Simulation summary

r2SCAN run on tetragonal CsKCl₂F₂ (P4/mmm) finished: formation energy = -2.0 eV atom⁻¹
HSE06 run on rhombohedral Cs₂TiAs₂O₆ (R3̄m) finished: formation energy = -1.9 eV atom⁻¹
r2SCAN run on rhombohedral CaHfH₄ (R3̄m) finished: formation energy = -0.6 eV atom⁻¹
r2SCAN run on cubic MgPdTe (F4̄3m) finished: formation energy = -0.7 eV atom⁻¹